With r²SCAN, we obtain for the (0001) surface of CrSi2-type tantalum digermanide (11.2 Å thick film) (remark: doubtful: it includes the strain energy of another functional's geometry) a surface energy of 1.86 J/m².

With r²SCAN, we obtain for a substitutional Cd impurity at the Ga site (CdGa) (site 3 of 5) in indium gallium phosphide InGa5P6 [#156] (sublattice concentration 1/15) a substitution energy of 1.40 eV.

Calculations on the (111) surface of germanium-I (hydrogen-terminated film, 16.3 Å thick) with PET-OMat-S (machine-learned potential) yield a surface energy relative to the bulk and H2 molecules of 0.217 J/m².

With PET-OMat-S (machine-learned potential), we obtain for intermetallic LiAg2 [#164] a lowest optical phonon at the zone centre (negative if imaginary) of 52.58 cm⁻¹.

With PBEsol, we obtain for the (100) surface of indium gallium antimonide In2Ga3Sb5 [#44] (6.7 Å thick film) a surface energy of 0.53 J/m².

With PBEsol, we obtain for In4AlGaAs6 [Cm] (remark: doubtful: the gap is so narrow that the bands may be crossed or inverted) a theoretical smallest direct gap of 0.019 eV.

Measurements on CdGa2Te4 (I-4) find a density of 5.77 g/cm³ (defect chalcopyrite) and a = 6.093, c = 11.81 Å (defect chalcopyrite, 298 K). Calculations on defect chalcopyrite CdGa2Te4 [I-4] with PBEsol yield a density of 5.780 g/cm³, a mean distance to the nearest neighbour of 2.659 Å, a lattice constant a of 6.093 Å, a lattice constant c of 11.80 Å and a mean distance from Ga to its 4 nearest neighbours of 2.639 Å.

Calculations on CGeSi6 [#156] with PBEsol yield a density of states within about 0.4 eV of the Fermi level of 0.112 states/eV per atom.

With LDA, we obtain for the (11-20) surface of ferroelectric LiNbO3 [R3c] (7.6 Å film) a surface energy of 1.47 J/m².

Calculations on Ba4Hf2OS11Zr2 [#139] with AM05 (remark: doubtful) yield a hole mass (harmonic mean over directions) of 0.603 m_e.

With PBE, we obtain for Rb4MoSe2S2 [Cmm2] a hole mass (harmonic mean over directions) of 2.332 m_e, a largest spin moment on one atom of 1.418 μB and an energy of mixing from Rb4MoS4 and Rb4MoSe4 in the P-43m structure of 0.119 meV/atom.

With LDA, we obtain for BiNaSSe [#109] (remark: doubtful: the k-points may have missed a band edge, or a crossing of bands) a hole mass (harmonic mean over directions) of 0.145 m_e.

With PBEsol, we obtain for a neutral Cd-on-Os antisite defect (CdOs) (next to 5 Cd, 4 Os and 4 Si) in osmium cadmium silicide Os4Cd3Si3 [#12] (pure-element reservoirs, 30-atom supercell) a formation energy of -0.09 eV.

With PBEsol, we obtain for the (110) surface of CoPtAuCu [Pmm2] (4.4 Å film) a theoretical band gap of 0.00 eV.

With SevenNet-l3i5 (machine-learned potential), we obtain for the titanium vanadium oxide TiVO4 [#65] a volume of 10.5 Å³ per atom.

With PBEsol, we obtain for the tungsten niobium oxide WNbO4 [#65] a volume of 11.3 Å³ per atom.

With PET-OMAD-S (machine-learned potential), we obtain for Sc2In3AlN6 [C2/m] a shear modulus (Hill average) of 106.0 GPa, a Young's modulus (Hill average) of 268.1 GPa, a Poisson's ratio (Hill average) of 0.265, a longitudinal speed of sound in a polycrystal of 7.077 km/s, a transverse speed of sound in a polycrystal of 4.004 km/s and an elastic Debye temperature of 588.8 K.

With PBE, we obtain for the (100) surface of iridium nickel germanide IrNiGe2 [#31] (5.4 Å thick film) a density of states within about 0.2 eV of the Fermi level of 0.503 states/eV per atom.

Measurements on AlN (wurtzite, P63mc) find an electron affinity of 1.9 eV (298 K). With HSE06@PBE, we obtain for the (11-20) surface of wurtzite aluminum nitride (7.8 Å thick film) an electron affinity of 2.56 eV.

With PBEsol, we obtain for a nanosheet of Nb2S2SeTe an energy of mixing from NbSSe and NbSTe as such sheets of 5.117 meV/atom.

Calculations on La4MgZn3 [Im-3m] with PET-MAD-S 1.6 (machine-learned potential) yield a formation energy of -0.24 eV per atom.

With PBEsol, we obtain for a neutral N vacancy (VN) in titanium nitride [#139] (biaxial ε_∥ = +0.75% on (001), 54 atoms/cell) a mean outward shift of the defect site's first shell of neighbours of 0.092 Å and a largest shift of a host atom of 0.097 Å.

Calculations on the (110) surface of intermetallic PtNiGa2 [#123] (8.5 Å thick film) with revPBE (remark: doubtful) yield a density of states within about 0.2 eV of the Fermi level of 0.497 states/eV per atom.

Calculations on the (010) surface of palladium platinum germanide PdPt5Ge3 [#38] (11.6 Å thick film) with PBE yield a work function of 5.05 eV.